Q: What does DD-r2SCAN give for a N self-interstitial (Nᵢ) in wurtzite AlN (net spin moment: 1 μB for charge +2, 2 μB for charge +1)?
A: The mass-weighted structural difference ΔQ = (Σ mi ΔR_i²)^½ between charge states +2 and +1 is 2.50 amu^½ Å and the largest single-atom relaxation between charge states +2 and +1 is 0.35 Å.

Task: estimate the HISS result for the Sc-P pair (Sc_Ga–P_N) in hexagonal GaN (net spin moment: 1 μB for charge +1, 0 μB for charge 0) (remark: the pair isn't bound at some charges).
Answer: mass-weighted structural difference ΔQ = (Σ mi ΔR_i²)^½ between charge states +1 and 0 1.69 amu^½ Å and largest single-atom relaxation between charge states +1 and 0 0.10 Å

Q: What does HSE06 give for the H-N pair (Hᵢ–N_O) in cubic In₂O₃ (total spin moment of 1 μB in the +3 charge state and 0 μB in the +2 charge state, with a metastable structure in the +2 charge state) (remark: it has rearranged away from the named sites; one charge is never the lowest (negative U); the pair isn't bound at some charges)?
A: The mass-weighted structural difference ΔQ = (Σ mi ΔR_i²)^½ between charge states +3 and +2 is 3.76 amu^½ Å and the largest single-atom relaxation between charge states +3 and +2 is 0.34 Å.

Task: estimate the HISS result for P on Se's site in zinc-blende ZnSe in F-43m (net spin 0 μB at charge +1 and 1 μB at charge 0).
Answer: mass-weighted structural difference ΔQ = (Σ mi ΔR_i²)^½ between charge states +1 and 0 12.89 amu^½ Å and largest single-atom relaxation between charge states +1 and 0 0.83 Å